DFT results

PtSi (Pnma), (201) surface plane, outer planes as cut: Pt/Si/Pt/Si at depths of 0.0/0.1/0.3/0.6 Å, axes: 5.7 × 3.6 × 6.0 Å by r²SCAN+rVV10//rev-vdW-DF2 (remark: not checked against measurements) => vacuum work function 5.23 eV; vs experiment: PtSi (Pnma): work function 5.4 eV (approximate mid-value of reported values)
homogeneous gas reaction in which SnCl2 and Si2H6 swap ligands to yield SnHCl and SiH3SiH2Cl by CCSD(T)//ωB97X-D3(BJ) (remark: not checked against measurements; its basis overbinds saddles with such heavy atoms, so the barrier is probably too low) => enthalpic barrier at 298 K from infinitely separated reactants along the singlet reaction path 75.5 kJ/mol
gaseous Ni(CO)(PF3), name: carbonyl(trifluorophosphine)nickel by binary-encounter-Bethe (BEB) theory on Hartree-Fock orbitals with an ωB97M-V threshold (remark: not checked against measurements; its ionization threshold is unsure; Hartree-Fock's electronic state may differ from DFT's) => total electron-impact ionization cross section at 8 eV 0.00733 Å², total electron-impact ionization cross section at 10 eV 0.141 Å², total electron-impact ionization cross section at 12 eV 0.408 Å², total electron-impact ionization cross section at 15 eV 0.936 Å², total electron-impact ionization cross section at 20 eV 2.06 Å², total electron-impact ionization cross section at 30 eV 5.12 Å²
fluorite-type LaH2 (Fm-3m), r2SCAN structure by r²SCAN with spin–orbit coupling + Boltzmann transport with a constant mean free path (remark: not checked against measurements) => transverse ordinary magnetoresistance Δρ/ρ_0 (three-axis mean, B × mean free path = 100 T·nm) 0.12 %, transverse ordinary magnetoresistance Δρ/ρ_0 (three-axis mean, B × mean free path = 1000 T·nm) 8.8 %, orbital magnetoresistance with field parallel to current (average of three axes, B times mean free path = 100 T nm) 0.032 %, orbital magnetoresistance with field parallel to current (average of three axes, B times mean free path = 1000 T nm) 2.3 %
CFC(O)O* → CC(O)O* + F* on Ru(0001) by optB88-vdW//rev-vdW-DF2 (remark: not checked against measurements) => energy change of the surface reaction, each species adsorbed on its own -0.96 eV
reaction Ir(acac)3* → Ir(acac)2* + acac* on Al/Ir-terminated IrAl(110), acac: acetylacetonate by optB88-vdW//rev-vdW-DF2 (remark: this method puts whole depositions too far uphill) => energy change of the surface reaction, each species adsorbed on its own -2.18 eV
2H-MoS2 (P63/mmc), B on Mo's site, with the pure elements as reservoirs by r²SCAN+rVV10 with HSE06 band edges (remark: not checked against measurements) => formation energy with the Fermi level at midgap 5.06 eV, preferred defect charge q with the electron chemical potential at mid-gap -1 e
one Mo atom on free-standing pristine monolayer 1H-MoSe2 by r²SCAN+rVV10 (remark: this method missed its lab check; a lower state that displaces an atom of the sheet isn't counted) => depth of the deepest binding site below the free-atom energy (positive if bound) 1.46 eV, formation energy at the most stable site, referenced to bulk Mo 4.53 eV
diamond-cubic Ge (Fd-3m), interstitial Au by HSE06 (remark: a lower state may be missing; the guest may have taken a host atom's site; this method missed its lab check) => lowest stable charge state q -1 e
the gas-phase dissociative ionization e⁻ + NbO2 → NbO + O⁺ + 2 e⁻ by B2GP-PLYP-D3(BJ)//ωB97X-D3(BJ) (remark: not checked against measurements) => thermodynamic threshold (T = 0 K) 20.39 eV
SiMeCl3 adsorbed on α-cristobalite SiO2(101) with 2.4 OSiMe3 and 2.4 OH per nm², non-dissociative adsorption, θ = 0.61 nm⁻² by ωB97M-V//r²SCAN+rVV10 (remark: not checked against measurements; one of several forms of this termination) => adsorption energy, defined as E(adsorbate/surface) − E(surface) − E(free adsorbate) -0.49 eV
ScAl2 (Fd-3m), point defect Sc_i, after kicking one aluminum atom out of its site by r²SCAN + defect scattering theory (remark: not checked against measurements; less reliable, as a host atom has left its site) => specific residual resistivity (dilute limit) 47.1 μΩ cm per at.%
Cu (Fm-3m), freestanding (110) thin film (t = 0.76 nm), slab of 6 atomic layers, ordered H adlayer (5.5 atoms/nm²) on the top surface, 300 K, transport along [001] by r2SCAN (remark: not checked against measurements) => ballistic conductance per unit width G/W 7.24 G₀/nm, ballistic conductance per unit area 0.739 ×10¹⁵ S/m², bulk-normalized ballistic conductance per area 0.668, σ/σ_bulk (same constant τ) 0.586, ballistic conductance ratio G/G_clean (same crystallographic direction) 0.704
entrance-channel complex of Si(CH3)3(OCH3)(g) + Si(OH)(NH2)3(g) → Si(CH3)3(OSi(NH2)3)(g) + CH3OH(g), singlet; second reactant: a molecular model of a silanol on nitride; surface modeled: silicon nitride by PBE0-D3(BJ)//ωB97X-D3(BJ) (remark: not checked against measurements) => enthalpy change from the free reactants at 298 K -31.0 kJ/mol
the aqueous conversion of [GaCl2(OH)(H2O)2] (trigonal bipyramidal, singlet) to [GaCl2(OH)(H2O)] (tetrahedral, singlet), balanced by liquid water by PBE0-D3(BJ)/SMD//B3LYP-D4 with no outer waters (remark: not checked against measurements) => standard Gibbs energy change at 25 °C -11.6 kJ/mol
Al2Au (Fm-3m), Al_Au–V_Au defect complex by RPBE (remark: the same calculation in r2SCAN missed its lab check on diffusion in compounds) => E_f,eff (300 °C, stoichiometric composition) 2.94 eV
gas-phase reaction Ba(Me-amd)2 → Ba(Me-amd) + Me-amd, Me-amd: N,N'-dimethylacetamidinato by r²SCAN-D4//PBE0-D3(BJ) (remark: not checked against measurements) => reaction enthalpy for bond cleavage at 298 K 350.4 kJ/mol
gaseous Co(OSi(NH2)3)Cp by r²SCAN-D4//ωB97X-D3(BJ) (remark: a ground state's spin is unsure) => energy of the doublet relative to the quartet -19.7 kJ/mol
clean Co(0001) surface, reaction Ru(tmm)(CO)3 → Ru(tmm)(CO)2* + CO* (Ru(tmm)(CO)3 = tricarbonyl(trimethylenemethane)ruthenium) at a full inhibitor layer of (dimethylamino)trimethylsilane (bound by SiMe3(NMe2) → SiC5H14N* + ½ H2; 2.0 per nm²), lateral cell area: 1.47 nm² by r²SCAN+rVV10 (remark: not checked against measurements; the inhibitors move aside, over an unknown barrier) => adsorbed-product state energy with respect to the isolated reactants -1.85 eV
amorphous In-Ga-Zn oxide (In:Ga:Zn = 3:2:1), O atom (bonded to 3 In and 1 Zn at 1.99 to 2.27 Å), defect-free, quenched sample 2 by r2SCAN (remark: such values missed their lab check; a learned potential made the glass) => electric quadrupole coupling constant C_Q of the O-17 nucleus 1.76 MHz, quadrupole asymmetry parameter η 0.46
amorphous In-Ga-Zn oxide (In:Ga:Zn = 2:1:2), In atom (neighbours O at 2.12, 2.13, 2.16, 2.22, 2.24 and 2.35 Å; nearest metal Ga at 3.14 Å), defect-free, quenched sample 2 by LAK ΔSCF on r²SCAN geometries (remark: not checked against measurements; a learned potential made the glass) => In 3d binding energy relative to the average for indium in the defect-free film 0.11 eV
Zr (P63/mmc), N migration by the interstitial mechanism, in the fastest direction, nearly isotropic, under 1 bar of N2, as if the solution stayed dilute and no compound formed by RPBE + harmonic transition-state theory on rescaled r²SCAN geometries and vibrations (remark: the same calculation in r2SCAN missed its lab check on diffusivities; beyond the dilute limit, so only a formal value) => base-10 logarithm of the permeability in atoms per meter per second at 100 °C 33.3, base-10 logarithm of the permeability in atoms per meter per second at 400 °C 26.6, base-10 logarithm of the permeability in atoms per meter per second at 800 °C 23.6
atomic O adsorbed on Mo(110) precovered with 10.7 F per nm², 1.12 nm² cell by rev-vdW-DF2 (remark: this method missed its lab check on clean surfaces; the layer has a lower arrangement that the search missed) => reaction energy of formation from gaseous H2O and gaseous H2 -1.58 eV, E_ads − E_ads(clean surface), positive if weaker 0.24 eV
the aqueous conversion of [RuO3(OH)(H2O)]⁻ (trigonal bipyramidal, triplet) to [RuO2(OH)3]⁻ (trigonal bipyramidal, triplet), balanced by liquid water by PBE0-D3(BJ)/SMD//B3LYP-D4 with no outer waters (remark: not checked against measurements) => standard Gibbs energy change at 25 °C 6.0 kJ/mol